{"compound": "Bi2MgBa2 (100)", "space_group": "Cmc21", "system": "7.5 Å slab", "method": "HSEsol", "ionization potential (IP) [eV]": 3.62}